Within PBEsol, 2H-SiC [P6₃mc] is found to have a lowest zone-center optical phonon frequency (negative if imaginary) of 253.2 1/cm, an ε_∞ (isotropic average) of 7.144, a n_∞ (orientational average) of 2.673 and a birefringence n_∥ − n_⊥ relative to the optic axis of 0.071. As measured, it has an electronic permittivity of 6.51 (2H, in the basal plane) and a refractive index of 2.6686 (2H, at 500 nm). As measured, SiC (phase not stated) has a size of the birefringence of 0.043 (visible).
Within TPSS, Al [Cmcm] (remark: doubtful: it includes the strain energy of another functional's geometry) is found to have a ΔE vs. FCC of 109.9 meV/atom.
Within PBE, Nb₂CN [Pmm2] (biaxially strained by +2% in the (100) plane) is found to have an average volume per atom of 11.6 Å^3/atom.
Mg₃F₂Br₄ [I4/mmm] (biaxially strained by -1.2% in the (001) plane) was studied in HSE06@PBE, where its calculated bandgap equals 4.58 eV.
Ba₃ZrTi₂O₉ [P4mm] (biaxially strained by +2.25% in the (001) plane) was studied in PBEsol, where its calculated bandgap equals 1.67 eV.
ScInGaAlO₆ [R3] (biaxially strained by -1.5% in the (0001) plane) was studied in PBE, where its average volume per atom equals 10.6 Å^3/atom.
Within LDA, GeTiO₄ [F4̄3m] (ε_biax = -4.5% in the (001) plane, all other strains zero) is found to have a calculated E_g (direct) of 4.814 eV.
TlVOF₄ [P2₁/c] was studied in PBE+U, where its a-axis lattice constant equals 6.255 angstrom, its length of lattice vector b equals 5.438 angstrom, its c-axis length equals 14.88 angstrom and its lattice angle β of the conventional cell equals 101.2 degrees.